{"compound": "zinc-blende BeSe", "system": "-3.6% [111] uniaxial strain", "method": "PBEsol", "static dielectric constant": 7.7}
{"compound": "anti-CdCl2-type Cs2O", "system": "ε_biax = +2.4% in the (0001) plane, all other strains zero", "method": "r2SCAN+D3(BJ)", "static dielectric constant": 11.3}